Simulation summary

Cs2Pd3Se4 (Fmmm) was studied in r²SCAN, where its cell volume per atom equals 29.6 Å3/atom. CaNiSb (Pnma) was studied in r²SCAN, where its cell volume per atom equals 20.6 Å3/atom.